La2YRh2 (R-3) by r²SCAN+rVV10 → ρ 7.57 g/cm3, decomposition energy (negative if stable) 11 meV atom⁻¹, E_coh 5.58 eV atom⁻¹, DOS(E_F) 0.70 per eV per atom